[HSE06 on r2SCAN geometries] InGaZnO4 (amorphous, low density, 5.24 g/cm³), O atom (neighbours Ga at 1.81 Å (which has 4 O), Zn at 1.99 Å (4 O), Zn at 2.05 Å (4 O), Zn at 2.06 Å (3 O); 2.8 Å from the defect) at an O vacancy holding one H (charge +1; as H on metal; the missing O was bonded to 1 Ga and 2 Zn; nearest metals Ga at 1.9 Å, Zn at 2.1 Å, Zn at 2.2 Å, Zn at 3.0 Å and Ga at 3.0 Å) (remark: such values missed their lab check; a learned potential made the glass; includes a lasting rearrangement of the glass): ¹⁷O QCC (C_Q) = -2.84 MHz, electric-field-gradient (EFG) asymmetry η = 0.79